Calculated properties

Eu1 Hf1 S3 (space group Pnma, No. 62) was studied in r²SCAN, where its Hf quadrupolar coupling constant CQ (absolute value) equals 473 MHz and its highest nuclear quadrupole resonance frequency of hafnium equals 97.4 MHz.
Within r²SCAN+rVV10, In1 Se2 Y1 (space group R3m, No. 160) is found to have a bulk elastic modulus of 41 GPa.
C₂₈H₃₈Cl₂Cu₂N₂P₂PtS₂ (space group P1̄, No. 2) was studied in r²SCAN+rVV10, where its average QTAIM atomic volume of S equals 26.0 Å³ and its average QTAIM atomic volume of Cl equals 31.3 Å³.
Al5 Co6 Cr1 (space group Cmmm, No. 65) was studied in r²SCAN, where its shear modulus of elasticity equals 113 GPa, its elastic modulus equals 281 GPa, its Poisson ratio equals 0.25, its mass density equals 6.55 g/cm^3, its modulus of hydrostatic compression equals 186 GPa and its elastic anisotropy index Aᵁ equals 0.98.
Within r²SCAN, Ge1 Mn3 Ni12 (space group P4/mmm, No. 123) is found to have a magnetization M of 1.09 μB/atom.
Within HSE06, Ag2F5 (space group C2/m) is found to have a calculated direct band gap of 1.77 eV.
Within r²SCAN, Pd4 Ti1 Zn3 (space group Pmma, No. 51) is found to have an ε2^inter(0.5 eV) of 68, an ε2^inter(0.75 eV) of 56, an ε2^inter(1 eV) of 47, an ε2^inter(1.25 eV) of 28, an ε2^inter(1.5 eV) of 22 and an ε2^inter(2 eV) of 24.
Au3 Hf3 Ir2 (space group P6̄2m, No. 189) was studied in r²SCAN, where its real part of the dielectric function at 633 nm equals -2.3 and its imaginary part of the dielectric function at 633 nm equals 18.
Within r²SCAN+rVV10, In1 Se4 Sn2 (space group I4̄2d, No. 122) is found to have a minimum In–Se interatomic distance of 2.65 Å and a minimum Sn–Se interatomic distance of 2.79 Å.
Within r²SCAN, GaZr3N2 (space group P63/mmc) is found to have a second-order elastic constant C11 of 336 GPa, a second-order elastic constant C12 of 98.8 GPa, a second-order elastic constant C13 of 117 GPa, a second-order elastic constant C33 of 292 GPa and a second-order elastic constant C44 of 121 GPa.
Within r²SCAN, Ga1 Ir2 La2 (space group C2/c, No. 15) is found to have a calculated band gap of 0.00 eV.
Within r²SCAN, Ca1 Ir1 P2 Rh1 (space group P3₂21, No. 154) is found to have an enthalpy of formation of -1.07 eV/atom.